{"formula": "NbFeSb (110) [F4̄3m]/ZnSb (010) [Pbca] junction", "xc": "r²SCAN+rVV10", "work of separation [J/m^2]": 2.02, "shortest nearest-neighbour distance across the interface [Å]": 2.38, "interface dipole potential step ΔV [eV]": -0.21}
{"formula": "SmRh (100) [Pm3̄m]/TiP₂S₆ (110) [Fdd2] junction", "xc": "r²SCAN+rVV10", "shortest nearest-neighbour distance across the interface [Å]": 2.38, "interface dipole potential step ΔV [eV]": -1.84}
{"formula": "Pm-3m NbIr3(100) on P-3m1 SrZn2P2(10-11)", "xc": "r²SCAN+rVV10", "shortest nearest-neighbour distance across the interface [Å]": 2.33, "interface dipole potential step ΔV [eV]": 2.01}
{"formula": "Ag₂O₃ (110) [Fdd2] with a CdSe (101̄0) [P6₃mc] overlayer", "xc": "r²SCAN+rVV10 with HSE06 band edges", "valence band lineup (CdSe measured from Ag₂O₃) [eV]": 0.88, "conduction band lineup (CdSe measured from Ag₂O₃) [eV]": 0.64}
{"formula": "Zr–AlGaAs₂ (001) interface", "xc": "r²SCAN with HSE06 band edges", "remark": "this method failed a lab check: a barrier's change between two contacts on one III–V crystal; this method failed a lab check: a barrier's change between two nitrides or other such compounds on Si or Ge", "electron Schottky barrier [eV]": 0.56, "hole Schottky barrier [eV]": 1.18}
{"formula": "Rh (001)/Pt-terminated PtCoO₂ (0001) (delafossite type)", "xc": "r²SCAN+rVV10", "work of separation [J/m^2]": 5.58, "work of adhesion (limited to the metal's work of cohesion) [J/m^2]": 5.58, "equilibrium contact angle [°]": 35, "equilibrium interface separation deq [Å]": 2.18}
{"formula": "YZn₃–6H-SiC (0001) interface", "xc": "r2SCAN", "specific interfacial energy [J/m^2]": 1.63}
{"formula": "Ni (111)/CaCO₃ (101̄4) (calcite type)", "xc": "r²SCAN+rVV10", "equilibrium interface separation deq [Å]": 2.20}